DFT results

Q: What does WC give for monoclinic hafnium titanium carbide (HfTi3C2) (Pm)?
A: The average DOS within approximately ±0.2 eV of the Fermi level is 0.634 states/eV per atom.

Q: What does HSE06 hybrid DFT give for tetragonal Hf-Ga-Bi compound Hf2GaBi3 (P-4m2)?
A: The lowest zone-center optical phonon frequency (negative if imaginary) is 58.51 cm^-1.